First-principles data

the reaction SiBr2N(CH3)2* → SiBrN(CH3)2* + Br* on Si-terminated tetragonal MoSi2(112) was studied in rev-vdW-DF2 (remark: not checked against measurements), where its reaction energy (each species adsorbed separately) equals -0.18 eV.
C at the coincidence interface of Rh(111) with O-terminated α-quartz SiO2(0001) (one solute atom per 0.81 nm², matched at 13:4 surface cells, rotated by 13.9°, SiO2 strained by -1.5% and -1.5%) was studied in r²SCAN (remark: this method missed its lab check; an idealized interface, with no sites tried inside the SiO2; the host has moments that may be an artifact; the fracture surfaces are metastable; the bare oxygen-rich face may have a lower form), where its Rice-Wang change in the work of separation per solute atom (negative if embrittling) (solute on the Rh fracture surface) equals -0.57 eV and its change in the work of separation per area (solute on the Rh fracture surface) equals -0.11 J/m².